Calculated properties

crystal  symmetry  case  functional  result
Sn5GeSi6N16  P1  -  PBEsol  compression modulus 148 GPa
ordered Mg0.6Zn0.4  Immm  (100)-oriented surface, d_slab = 6.6 Å  r²SCAN+D3(BJ)  WF 3.97 eV